Calculated properties

[PBEsol] amorphous SiO₂ surface with 4.1 OH groups per nm², band of the C-C stretch of CH3 bonded to C (mixed with the rock of CH3 bonded to C; the higher in wavenumber of 2 such; 2 modes per cell) at the reacting site after the step O-H* + O-Hf(NEtMe)3* → (O)2Hf(NEtMe)2* + HNEtMe (earlier: Hf(NEtMe)4 binds at O-H and loses NEtMe as HNEtMe), 1.5 nm² cell (remark: not checked against measurements; one small patch, and a learned potential made the glass; the product may have lower forms; rough, from few k-points): absolute IR intensity A per cell (E ∥ surface, both directions summed) = 3.9 km/mol